r2SCAN gives a neutral platinum-site vacancy (7-fold site) in Ca3Pt7Al2 in C2/m, monoclinic (36-atom cell) a mean outward shift of the defect site's first shell of neighbours of -0.012 Å and a largest shift of a host atom of 0.109 Å.

HSE06 gives a neutral Pb interstitial in Cs2PbF6 in P-3m1 (27-atom cell, from the pure elements) (remark: doubtful: it includes the strain energy of another functional's geometry) a formation energy of -0.64 eV.